Computed values

Calculations on Zr3TiO8 (space group I-42m) with PET-MAD-S 1.6 (machine-learned potential) (remark: doubtful: the cell and its end members may not have kept one structure) yield a ZrO2–TiO2 mixing energy (P42/nmc endmembers as reference) of -29.60 meV/atom.